Task: estimate the transition-state theory on r²SCAN+rVV10 result for the etch step (*Ge)(*Si)SiF2 + HF(g) → (*Ge)SiF3 + *SiH (HF breaking the Si-Si back bond; once the site has reacted with 1 F2; Ge in place of one of the site's Si neighbours) on Si(100)-(2×1), with one F on each dimer atom (1.18 nm² cell) (remark: this method missed its lab check on barriers).
Answer: log10(r/s⁻¹) for barrier crossing per vacant site from the gas at 1 Torr and 25 °C -12.9, log10(r/s⁻¹) for barrier crossing per vacant site from the gas at 1 Torr and 250 °C -6.2, log10(r/s⁻¹) for barrier crossing per vacant site from the gas at 1 Torr and 600 °C -2.5, log10 of the rate constant in s⁻¹ for reaction from the adsorbed state at 25 °C -8.8, log10 of the rate constant in s⁻¹ for reaction from the adsorbed state at 250 °C 0.3 and log10 of the rate constant in s⁻¹ for reaction from the adsorbed state at 600 °C 5.1

Q: What does transition-state theory on rev-vdW-DF2//r²SCAN+rVV10 give for the etch step (*O)2SiF2 + Cl2(g) → (*O)SiClF2 + *OCl (Cl2 breaking the Si-O back bond; once the site has reacted with 1 HF) on a-SiO₂ (4.1 OH/nm²) (at the Si atom initially bonded to two F (1.57, 1.58 Å) and two O (1.61, 1.61 Å), 1.61 Å bond cleaved, 1.45 nm² surface cell) (remark: r2SCAN+rVV10 missed its lab check on barriers; a lower path may exist; one patch of a glass that a learned potential made; one site of one small amorphous model; the surface is metastable, as it has a lower form)?
A: The log10(r/s⁻¹) for barrier crossing per vacant site from the gas at 1 Torr and 25 °C is -37.8, the log10(r/s⁻¹) for barrier crossing per vacant site from the gas at 1 Torr and 250 °C is -20.7, the log10(r/s⁻¹) for barrier crossing per vacant site from the gas at 1 Torr and 600 °C is -11.5, the log10 of the rate constant in s⁻¹ for reaction from the adsorbed state at 25 °C is -33.4, the log10 of the rate constant in s⁻¹ for reaction from the adsorbed state at 250 °C is -14.1 and the log10 of the rate constant in s⁻¹ for reaction from the adsorbed state at 600 °C is -3.9.